Calculated properties

r2SCAN meta-GGA run on Sc at the (10-11)[1-210] symmetric tilt grain boundary in hcp Ru, one solute atom per 0.66 nm² (remark: not checked against measurements) finished: free-surface segregation energy from a substitutional site in bulk Ru (negative if bound) (solute left where the cleavage finds it) = -1.37 eV